Computed values

* thallium palladium selenide (TlPd2Se3) (#164): DFT (PBEsol) bulk modulus 38 GPa
* TaTeS (#11): r2SCAN+rVV10 exfoliation energy excluding the vdW contribution 4.9 meV/Å^2
* nickel vanadium oxide (Ni2V4O9) (#9), (010) surface: r2SCAN+U H adsorption energy at an anion site -0.96 eV
* Ti6ON2 (#58), (101) surface: r2SCAN+rVV10 surface energy γ 2.74 J m⁻²
* AlSiS (#166), (0001) surface: r2SCAN+rVV10 surface energy γ 0.12 J m⁻²
* PaNBr (#166): hybrid DFT (HSE06) calculated minimum direct band gap 0.86 eV, calculated energy gap including spin-orbit interaction 0.74 eV
* gallium aluminum chromium nitride (Ga7Al24CrN32) (#8): DFT (r2SCAN) E_f -1.36 eV atom⁻¹
* barium rhodium silver hydride (BaRhAgH6) (#216): DFT (r2SCAN) ρ 5.42 g/cm3, E_compound − E_competing phases 103 meV/atom, cohesive energy 3.02 eV atom⁻¹
* Yb-Sn compound YbSn (#123): r2SCAN+rVV10 E_f -0.77 eV atom⁻¹
* RaSc2O4 (Pnma): DFT (r2SCAN) bulk modulus 138 GPa
* Li4YAs2 (R-3m), (10-17) surface: DFT (r2SCAN) surface energy γ 0.69 J m⁻²
* Mn3Co3Ga2 (R3m), (11-20) surface, slab: large: RPBE ΔE_C (RPBE) 1.182 eV, energy of adsorption of CH3 (GGA-RPBE) 0.47 eV, RPBE ΔΔE_ads (C − CH3) 0.72 eV
* DyRhBi (P-62m): r2SCAN+rVV10 (remark: 4f moments left out) magnetic moment 0.00 μ_B/atom
* antifluorite rubidium selenide: hybrid DFT (HSE06) magnetic moment 0.00 μ_B/atom
* MoSb2O6 (#42): hybrid DFT (HSE06) calculated bandgap energy 3.00 eV
* Ti5Sb3N (#193), neutral V_N, N-rich growth conditions: DFT (r2SCAN) formation energy 2.58 eV